* Hg2Ge2SeO (P21/m): DFT (PBEsol) computed smallest direct gap 0.366 eV
* Se2S (P1, #1): N12-SX computed smallest direct gap 2.533 eV